Q: What does LDA give for N5 Nb8 (space group P4/mmm, no. 123)?
A: The N(E) within ~0.4 eV of EF is 0.562 states/eV per atom.

Q: What does PBEsol give for Al2 La3 O9 Ti1 (space group P4/mmm, no. 123)?
A: The N(E) within ~0.4 eV of EF is 0.191 states/eV per atom, the spin polarisation near the Fermi level is 25.83 % and the largest local spin magnetic moment μ_spin is 0.463 μ_B.